Y2Ni15Ag2 in R-3m, No. 166 / r2SCAN / ΔH_f -0.1 eV/atom
UNpWB6 in Pbam, No. 55 / r2SCAN / signed distance to the hull of all other phases (positive above) -6 meV/atom / density of states at the Fermi level 0.35 per eV per atom